HSE06 run on ferroelectric orthorhombic HfO2, Ti_Hf-H_i associate, charge -2, spin 1/2, about C1 symmetry, nucleus: O with 2 Hf at 2.05 to 2.07 Å, 1 Ti at 2.08 Å and 1 H at 2.34 Å, 2.08 Å from the atom with the most spin (remark: the electron may be partly the host's own) finished: ¹⁷O Fermi contact term = 3.30 MHz, ¹⁷O anisotropic HFCC A_aniso (A∥ = A_iso + 2A_aniso) = -0.98 MHz, ¹⁷O quadrupole coupling constant = 1.50 MHz, η = 0.59, spin-up minus spin-down electron count in the atom's Voronoi cell = -0.002 electrons, atomic p spin population ρp (PAW sphere) = -0.007 electrons